compound  symmetry  system  functional  remark  work function φ [eV]
Cu1 Ge2 Hf1  P4/nmm  (100) face, 9.4 Å thick film  LDA  -  4.69
Sr3InAlSi2  Imm2  (010) surface, 4.8 Å film  r²SCAN  -  2.49
Fe1 Se2 Tl1  C2/m  (100) face, 10.3 Å thick film  N12  not the ground state; doubtful  3.66
Fe2 Rh1 Zr3  P4/mmm  (101) face, 12.0 Å thick film  r²SCAN+rVV10  -  3.68
In2 Sb4 Se4 Te5  -  Ge$_{\mathrm{Sb}}$ (site 3 of 4) in a sheet, with 12.5% germanium  PBEsol  doubtful  5.19
Li1 Mg1 Pt1 Sb1  F$\bar{4}$3m  (110) face, 6.9 Å thick film  r²SCAN  -  2.39
Ge3 Mn2 Pd1 Sc3  Amm2  (010) face, 16.9 Å thick film  HSE03  not the ground state; doubtful  3.47
Cu1 Ge2 Pd1 Sr1  I$\bar{4}$m2  (100) face, 6.5 Å thick film  BEEF-vdW  -  3.90